Calculated properties

Q: What does PBEsol give for NiCo$_3$ (#194) (at p = 8 GPa)?
A: The unit cell dimension a is 4.855 Å, the lattice parameter c is 3.928 Å, the density is 9.756 g/cm3 and the mean NN distance is 2.410 Å.

Task: estimate the r2SCAN+D3(BJ) result for MoNbSe$_4$ (#164) (uniaxial [11-20] strain of -3%).
Answer: average DOS within approximately ±0.4 eV of the Fermi level 0.384 states/eV per atom, total energy per atom referenced to zero strain 10.13 meV per atom and σ (uniaxial, tension positive) -5.050 GPa

Task: estimate the r2SCANh result for GeSe$_2$ (germanium diselenide) (#122) (at p = 4 GPa).
Answer: computed energy band gap 1.97 eV
Measurements on GeSe2 (amorphous) at ambient pressure find an optical gap of 2.1 eV (298 K).

Task: estimate the HSE06 result for Zn$_4$AuBa$_5$ (#123) (uniaxial [100] strain of -0.75%).
Answer: average DOS within approximately ±0.2 eV of the Fermi level 0.797 states/eV per atom, total energy per atom referenced to zero strain 0.172 meV per atom and σ (uniaxial, tension positive) -0.274 GPa

Q: What does HSEsol give for InB3N2P2 (Pmm2) (+3% biaxial strain in the (010) plane, other dimensions held)?
A: The computed energy band gap is 0.67 eV.

Q: What does WC give for SnCuAgY (#216)?
A: The formation energy per atom is -0.40 eV/atom.

Task: estimate the PBEsol result for Fe$_2$CuSi (#225).
Answer: average DOS within approximately ±0.2 eV of the Fermi level 0.953 states/eV per atom, ⟨v$_F$⟩ 2.525 10⁵ m/s, spin polarization near the Fermi level -65.77 %, stiffness matrix element C11 281.6 GPa, stiffness matrix element C12 201.4 GPa and stiffness matrix element C44 148.4 GPa

Q: What does r2SCAN+rVV10 give for Y$_2$Ge$_3$Si$_2$ (#12)?
A: The average DOS within approximately ±0.2 eV of the Fermi level is 0.253 states/eV per atom.

Q: What does SevenNet-l3i5 (machine-learned potential) give for SnNiPt$_2$ (#123)?
A: The B$_0$ is 181 GPa.

Task: estimate the vdW-DF-cx result for La2PdP2 (P63/mmc) (at 1.5 GPa).
Answer: V/N 23.0 Å^3/atom

Task: estimate the r2SCAN result for Zn$_2$Sr$_2$As$_3$ (#12).
Answer: formation energy per atom -0.96 eV/atom

Q: What does r2SCAN give for NbBiCa$_2$O$_6$ (#12)?
A: The computed energy band gap is 2.21 eV.

Task: estimate the GLLB-SC result for CO$_2$ (carbon dioxide) (#136) (at p = 0.5 GPa).
Answer: computed energy band gap 11.16 eV

Q: What does CHGNet 0.3.0 (machine-learned potential) give for CdRbCl$_2$Br (#123) (uniaxial [001] strain of +2%)?
A: The total energy per atom referenced to zero strain is 1.021 meV per atom and the σ (uniaxial, tension positive) is 0.472 GPa.

Q: What does r2SCAN give for Zn$_3$Hg$_3$Se$_4$Te$_2$ (#156) (uniaxial [0001] strain of -1.5%)?
A: The V/N is 27.8 Å^3/atom.

Q: What does SevenNet-l3i5 (machine-learned potential) give for CaBi2SnO6 (R3)?
A: The lowest ω$_{opt}$(Γ) (< 0 if imaginary) is 75.63 1/cm.